The Cu_Ag–In_Ag defect pair in cubic Ag (#225) (4.13 Å pair in a 108-site cell, parent sites 4.11 Å apart, 4 host atoms common to both first shells) was studied in r2SCAN, where its shortest In-Ag distance equals 2.92 Å and its displacement of In off the lattice site equals 0.00 Å.